With PBEsol, we obtain for La2TeSeH2 in P-6m2, #187 a Debye temperature (elastic) of 329.8 K.
Calculations on SrCu2 in P6/mmm, #191 with LDA yield a Debye temperature (elastic) of 269.7 K.
Calculations on NbZn2 in P6/mmm, #191 with HSE06 yield a Debye temperature (elastic) of 471.0 K.
Calculations on ScAlN2 in Cmmm, #65 with r2SCAN yield a Debye temperature (elastic) of 981.2 K.